DFT results

Crystal  System  Theory  Remark  Result
second transition state in the aqueous cleavage of the Si-Si bond of SiH2(OH)-SiH2OH (a cluster model of silicon) by F⁻  3 further explicit waters, etchant at 1 mol/L, associative path; at this point: Si-Si breaks  B3LYP-D4/C-PCM  -  Si-Si bond distance (bond to the leaving group) 3.082 Å; modulus of the imaginary frequency ωi 98 cm-1
aqueous Si(OH)F-Si on an edge of a ten-atom cage cut from silicon and capped with H, as on a (100) face  initial state, bond at the dash not yet attacked  B3LYP-D4/C-PCM  -  Si-Si bond distance (bond to the leaving group) 2.345 Å
the gas-phase oxidative addition Pt(CH3)2(CO) + Si2H6 → Pt(SiH3)2(CH3)2(CO)  -  ωB97X-D3(BJ)  a species has a lower, rearranged form; the bond is only partly broken in the product  Si–Si distance of the broken bond in the product 2.68 Å; bond order (Mayer) of the cleaved silicon–silicon bond in the reaction product 0.44; Pt-Si distance (shorter new bond in the product) 2.36 Å; Pt-Si Mayer bond order (shorter new bond in the product) 0.70; Pt-Si distance (longer new bond in the product) 2.37 Å; Pt-Si Mayer bond order (longer new bond in the product) 0.69
the third intermediate in the aqueous cleavage of the Si-Si bond of SiF3-SiH3 (a cluster model of silicon) by OH⁻  3 further explicit waters, etchant at 1 mol/L, associative path; at this point: with the bond broken and a new group on the center  B3LYP-D4/C-PCM  -  Si-Si bond distance (bond to the leaving group) 4.250 Å; silicon–oxygen distance in the new bond 1.576 Å; angle subtended at the central atom by the added group and the leaving group 83 degrees
the first transition state in the aqueous cleavage of the Si-Si bond of Si(SiH3)(OH)2-SiH3 (a cluster model of silicon) by OH⁻ with N(CH3)4⁺  3 further explicit waters, etchant at 1 mol/L, its parts already together, associative path; at this point: Si-O forms  B3LYP-D4/C-PCM  -  Si-Si bond distance (bond to the leaving group) 2.337 Å; modulus of the imaginary frequency ωi 99 cm-1; r(Si–O, forming) 2.393 Å; ∠(incoming group···central atom–leaving group) 75 degrees
the first transition state in the aqueous oxidation of the Si-Si bond of Si(OH)3-SiH3 (a cluster model of silicon) by H2O2  1 further explicit water, etchant at 1 mol/L, multistep oxidation; at this point: Si-O forms and 2 H transfers  B3LYP-D4/C-PCM  -  Si-Si bond distance (bond to the leaving group) 2.366 Å; modulus of the imaginary frequency ωi 274 cm-1; r(Si–O, forming) 1.888 Å; ∠(incoming group···central atom–leaving group) 81 degrees
intermediate in the aqueous oxidation of the Si-Si bond of Si(GeH3)(SiH3)(OH)-SiH3 (a cluster model of SiGe) by HO2⁻  3 further explicit waters, etchant at 1 mol/L, multistep oxidation; at this point: adduct  B3LYP-D4/C-PCM  -  Si-Si bond distance (bond to the leaving group) 2.356 Å
second intermediate in the aqueous cleavage of the Si-Si bond of Si(GeH3)(SiH3)(OH)-SiH3 (a cluster model of SiGe) by F⁻  3 further explicit waters, etchant at 1 mol/L, associative path; at this point: with the bond broken and a new group on the center  B3LYP-D4/C-PCM  -  Si-Si bond distance (bond to the leaving group) 4.121 Å; silicon–fluorine distance in the new bond 1.646 Å; angle subtended at the central atom by the added group and the leaving group 109 degrees
first intermediate in the aqueous cleavage of the Si-Si bond of Si(SiH3)F2-SiH3 (a cluster model of silicon) by water (helped by HF)  3 further explicit waters, etchant at 1 mol/L, associative path; at this point: adduct  B3LYP-D4/C-PCM  -  Si-Si bond distance (bond to the leaving group) 2.355 Å; silicon–oxygen distance in the new bond 1.713 Å; angle subtended at the central atom by the added group and the leaving group 118 degrees
second transition state in the aqueous cleavage of the Si-Si bond of SiH3-SiH3 (a cluster model of silicon) by water (helped by H3PO4)  3 further explicit waters, etchant at 1 mol/L, direct path with no adduct; at this point: 3 H transfers  B3LYP-D4/C-PCM  -  Si-Si bond distance (bond to the leaving group) 4.319 Å; modulus of the imaginary frequency ωi 210 cm-1
second transition state in the aqueous oxidation of the Si-Si bond of SiH3-SiH3 (a cluster model of silicon) by HO2⁻  3 further explicit waters, etchant at 1 mol/L, multistep oxidation; at this point: Si-O forms, Si-Si breaks and O-O breaks  B3LYP-D4/C-PCM  -  Si-Si bond distance (bond to the leaving group) 2.491 Å; modulus of the imaginary frequency ωi 383 cm-1; r(Si–O, forming) 2.613 Å; ∠(incoming group···central atom–leaving group) 40 degrees
second intermediate in the aqueous oxidation of the Si-Si bond of SiF-Si across the dimer of a nine-atom cage cut from Si(100) and capped with H (a cluster model of silicon) by HO2⁻  3 further explicit waters, etchant at 1 mol/L, multistep oxidation; at this point: with the bond broken and a new group on the center  B3LYP-D4/C-PCM  -  Si-Si bond distance (bond to the leaving group) 4.460 Å; silicon–oxygen distance in the new bond 1.643 Å; angle subtended at the central atom by the added group and the leaving group 68 degrees
the first intermediate in the aqueous cleavage of the Si-Si bond of SiH-Si at a corner of a ten-atom cage cut from silicon and capped with H, as on a (111) face (a cluster model of silicon) by water  3 further explicit waters, in pure water, associative path; at this point: adduct  B3LYP-D4/C-PCM  -  Si-Si bond distance (bond to the leaving group) 2.348 Å; silicon–oxygen distance in the new bond 1.870 Å; angle subtended at the central atom by the added group and the leaving group 93 degrees
third intermediate in the aqueous cleavage of the Si-Si bond of SiF-Si under the dimer of a nine-atom cage cut from Si(100) and capped with H (a cluster model of silicon) by F⁻  3 further explicit waters, etchant at 1 mol/L, associative path; at this point: with the bond broken and a new group on the center  B3LYP-D4/C-PCM  -  Si-Si bond distance (bond to the leaving group) 4.807 Å; silicon–oxygen distance in the new bond 2.045 Å; angle subtended at the central atom by the added group and the leaving group 34 degrees
first transition state in the aqueous oxidation of the Si-Si bond of Si(SiH3)2(OH)-SiH3 (a cluster model of silicon) by H2O2 with NH3  3 further explicit waters, etchant at 1 mol/L, its parts already together, multistep oxidation; at this point: Si-O forms and H transfer  B3LYP-D4/C-PCM  -  Si-Si bond distance (bond to the leaving group) 2.355 Å; modulus of the imaginary frequency ωi 94 cm-1; r(Si–O, forming) 2.187 Å; ∠(incoming group···central atom–leaving group) 80 degrees
the first transition state in the aqueous oxidation of the Si-Si bond of Si(OSiH3)(SiH3)2-SiH3 (a cluster model of silicon under its native oxide) by peracetic acid  3 further explicit waters, etchant at 1 mol/L, multistep oxidation; at this point: Si-O forms and 2 H transfers  B3LYP-D4/C-PCM  -  Si-Si bond distance (bond to the leaving group) 2.350 Å; modulus of the imaginary frequency ωi 184 cm-1; r(Si–O, forming) 2.191 Å; ∠(incoming group···central atom–leaving group) 82 degrees
the first intermediate in the aqueous cleavage of the Si-Si bond of Si(SiH3)2(OH)-SiH3 (a cluster model of silicon) by water (helped by ethylenediamine)  3 further explicit waters, etchant at 1 mol/L, associative path; at this point: adduct  B3LYP-D4/C-PCM  -  Si-Si bond distance (bond to the leaving group) 2.357 Å
first intermediate in the aqueous cleavage of the Si-Si bond of SiH2(OH)-SiF3 (a cluster model of silicon) by HF  3 further explicit waters, etchant at 1 mol/L, associative path; at this point: adduct  B3LYP-D4/C-PCM  -  Si-Si bond distance (bond to the leaving group) 2.520 Å; silicon–fluorine distance in the new bond 1.720 Å; angle subtended at the central atom by the added group and the leaving group 179 degrees
first intermediate in the aqueous cleavage of the Si-Si bond of SiH2(OH)-Si(SiH3)3 (a cluster model of silicon) by HF2⁻  3 further explicit waters, etchant at 1 mol/L, associative path; at this point: adduct  B3LYP-D4/C-PCM  -  Si-Si bond distance (bond to the leaving group) 2.372 Å; silicon–fluorine distance in the new bond 1.835 Å; angle subtended at the central atom by the added group and the leaving group 89 degrees
the first transition state in the aqueous cleavage of the Si-Si bond of SiH2-Si on an edge of a ten-atom cage cut from silicon and capped with H, as on a (100) face (a cluster model of silicon) by HF2⁻  3 further explicit waters, etchant at 1 mol/L, associative path; at this point: Si-F forms and 2 H transfers  B3LYP-D4/C-PCM  -  Si-Si bond distance (bond to the leaving group) 2.347 Å; modulus of the imaginary frequency ωi 164 cm-1; r(Si–F, forming) 2.174 Å; ∠(incoming group···central atom–leaving group) 85 degrees
third transition state in the aqueous oxidation of the Si-Si bond of SiF3-SiH3 (a cluster model of silicon) by H2O2  3 further explicit waters, etchant at 1 mol/L, multistep oxidation; at this point: Si-O forms, Si-Si breaks, O-O breaks and H transfer  B3LYP-D4/C-PCM  -  Si-Si bond distance (bond to the leaving group) 2.443 Å; modulus of the imaginary frequency ωi 394 cm-1
intermediate in the aqueous oxidation of the Si-Si bond of Si(SiH3)2(OH)-SiH3 (a cluster model of silicon) by peracetic acid  3 further explicit waters, etchant at 1 mol/L, multistep oxidation; at this point: adduct  B3LYP-D4/C-PCM  -  Si-Si bond distance (bond to the leaving group) 2.378 Å
second transition state in the aqueous cleavage of the Si-Si bond of SiH2(OH)-SiH2SiH3 (a cluster model of silicon) by water  3 further explicit waters, in pure water, direct path with no adduct; at this point: 2 H transfers  B3LYP-D4/C-PCM  -  Si-Si bond distance (bond to the leaving group) 4.000 Å; modulus of the imaginary frequency ωi 860 cm-1
third transition state in the aqueous cleavage of the Si-Si bond of SiH2(OH)-SiH2BH3⁻ (a cluster model of boron-doped silicon) by OH⁻  3 further explicit waters, etchant at 1 mol/L, associative path; at this point: H transfer  B3LYP-D4/C-PCM  continuum solvation is poor at so high a charge  Si-Si bond distance (bond to the leaving group) 3.821 Å; modulus of the imaginary frequency ωi 1054 cm-1